MS2 predicts that a nanosheet of MoSe₂ (+3% in-plane biaxial strain) has an electron affinity of 4.39 eV.